Task: estimate the PBEsol ΔSCF on r2SCAN+rVV10 geometries result for an O atom (bonded to C, and to Al of the surface; one of 2 alike) of intact adsorbed CO2 on clean AlN(10-10) (coverage 1.08 per nm²) (remark: not checked against measurements).
Answer: O 1s core-level shift (CLS) from the line of O bound to C in gas-phase CO₂ -4.26 eV

Task: estimate the r2SCAN meta-GGA result for the tantalum adatom on the silicon-terminated (10-11) face of C40-phase TaSi₂ (top atoms shifted to the lowest form found in the cut's own cell) (remark: not checked against measurements; its lowest form is Ta on Si's site plus Si adatom).
Answer: E_f^eff at 300 °C (relative to stoichiometric bulk) 1.48 eV

Q: What does HSE06 ΔSCF on r2SCAN+rVV10 geometries give for an N atom (in C4H12NSi; bonded to 2 C and Si; accepting an H bond from O) of the adsorbed product of the step O-H* + SiMe2(NMe2)2 → O-SiMe2(NMe2)* + HNMe2 on hydroxyl-covered (0001) face of alpha-Al₂O₃ bearing 15.3 bridged OH groups per square nanometre (coverage 0.73 per nm²) (remark: its lab check passed, but had no case like this; the product may have lower forms)?
A: The N 1s XPS binding energy referred to the vacuum level of the surface before adsorption and calibrated to a single measured peak is 402.97 eV.

Task: estimate the HSE06 ΔSCF on r2SCAN geometries result for an O atom (neighbours Ga at 1.85 Å (which has 4 O), Ga at 1.88 Å (4 O), Zn at 2.05 Å (5 O); 2.61 Å from the defect) at interstitial H (charge -1; as H on metal; nearest metals Ga at 1.7 Å, Ga at 2.0 Å, Zn at 2.9 Å, Ga at 2.9 Å and Ga at 3.4 Å) in a-InGaZnO₄ (low density, 5.53 g/cc) (remark: not checked against measurements; a learned potential made the glass; usually not the lowest form at this charge; includes a lasting rearrangement of the glass; without the cell's charged background, about 0.2 eV higher per unit of positive charge).
Answer: core-electron binding energy shift ΔCEBE of O 1s from the O mean in the defect-free film -0.11 eV